Calculated properties

compound  symmetry  case  method  remark  result
Al2BP2As  I-4m2  -  DFT-LDA  -  E_f -0.25 eV atom⁻¹
CaAuZn2Si  I4mm  -1.2% uniaxial strain parallel to [100]  WC  -  electronic DOS in a window of about ±0.2 eV centered on the Fermi energy 0.321 states/eV per atom
KBaBO3  C2/m  -  SevenNet-0 (machine-learned potential)  -  volume per atom 16.1 A^3/atom
ordered Hg0.25Mg0.75Se0.75Te0.25  P3m1  under biaxial strain of +2.4% in the (11-20) plane  r2SCAN meta-GGA  -  energy relative to the unstrained structure 6.963 meV atom⁻¹; average in-plane stress (σxx + σyy)/2 (tensile > 0) 1.651 GPa
ordered YOBr0.5I0.5  P4mm  -  DFT-LDA  doubtful  average electron effective mass 0.50 m_e
Cu3AgCl4  I-42m  -1.6% biaxial strain in the (001) plane  r2SCAN meta-GGA  without LO-TO splitting  highest phonon wavenumber at q = 0 (without LO–TO splitting) 245 cm^-1
TaRu2  P63/mmc  -  r2SCAN meta-GGA  -  ρ 14.16 g cm⁻³; mean nearest-neighbour (NN) spacing 2.587 angstrom; lattice parameter along the a axis 4.379 angstrom; lattice constant c 5.412 angstrom; average distance from the Ru site to its first coordination shell 2.801 angstrom
YZn2Ga2  I4/mmm  at 4.5 GPa  HSE06 hybrid DFT  -  volume per atom 17.4 A^3/atom
V6Pd2CuAu  Amm2  -3% uniaxial strain along [001]  optB86b-vdW  -  electronic DOS in a window of about ±0.2 eV centered on the Fermi energy 0.881 states/eV per atom
ordered Zn0.5Cd0.5S0.5Se0.5  Cm  under biaxial strain of -0.5% in the (001) plane  BLYP+D3(BJ)  -  volume per atom 24.1 A^3/atom
CoSn2 (cobalt distannide)  I4/mcm  -1.5% uniaxial strain parallel to [110]  DFT (PBEsol)  -  electronic DOS in a window of about ±0.2 eV centered on the Fermi energy 0.490 states/eV per atom; energy relative to the unstrained structure 2.532 meV atom⁻¹; uniaxial stress (tension positive) -2.960 GPa
B4P2AsSb  P-4m2  -  PET-MAD-S 1.6 (machine-learned potential)  -  volume per atom 13.6 A^3/atom
B4PAsSb2  R3m  -  PET-OMAD-S (machine-learned potential)  -  softest optical mode frequency at q = 0 (negative if unstable) 74.95 cm^-1
MgBeSi2P4  I-4  -  r2SCAN meta-GGA  -  aggregate shear-wave velocity VS 4.694 km/s; Debye temperature from elastic constants 584.6 K
La2SeO5  Aem2  -  SevenNet-l3i5+D3(BJ) (machine-learned potential)  without LO-TO splitting  highest phonon wavenumber at q = 0 (without LO–TO splitting) 789 cm^-1
Co4NiPtGa6  I4/mmm  -  r2SCAN+SOC  -  volume per atom 12.2 A^3/atom